First-principles data

r2SCAN with spin–orbit coupling gives ZrS3 (Cmcm, no. 63) (remark: The undoped crystal's own electrons and holes change the coefficient by 10 μV/K or more up to 10¹⁸ per cm³ at 900 K, and the second set's often at heavier doping and lower temperature too. Those values hang on the gap, and on giving electrons and holes the same relaxation time. r2SCAN usually makes a gap too narrow. HSE06 gives these bands a gap of 1.82 eV) a 600 K thermoelectric power (TEP) without doping of -505 μV/K.